Calculated properties

bilayer of GaSe-type Ga2SSe (S-Ga-Ga-Se from the bottom) in AbbA AbbA stacking, stacking sequence read from the bottom up, capital letters denote anions by HSE06-D3(BJ) on r2SCAN+rVV10 geometries (remark: not checked against measurements; sensitive to the layer spacing, which this method didn't relax) => energy relative to AbbA BccB stacking 98.65 meV per unit cell
R-type GaS bilayer shifted halfway from AbbA BccB to AbbA CaaC stacking, under -2% biaxial strain, stacking listed bottom to top, anions in uppercase by HSE06-D3(BJ) on r2SCAN+rVV10 geometries (remark: not checked against measurements; sensitive to the layer spacing, which this method didn't relax) => energy relative to AbbA BccB stacking 16.79 meV per unit cell
bilayer of GaSe-type Ga2SSe (Se-Ga-Ga-S from the bottom) on GaSe midway between AbbA BccB and AbbA CaaC stacking, registry given bottom first, anions in caps, strained to a shared lattice constant a by rev-vdW-DF2 (remark: not checked against measurements; sensitive to the choice of valence shells) => energy relative to AbbA BccB stacking 13.34 meV per unit cell, interlayer spacing between the facing atomic planes 3.341 Å
bilayer of GaSe-type Ga2SSe (S-Ga-Ga-Se from the bottom) on GaS midway between AbbA BccB and AbbA CaaC stacking, registry given bottom first, anions in caps, strained to a shared lattice constant a by optB86b-vdW (remark: not checked against measurements; sensitive to the choice of valence shells) => energy relative to AbbA BccB stacking 14.72 meV per unit cell, interlayer spacing between the facing atomic planes 3.228 Å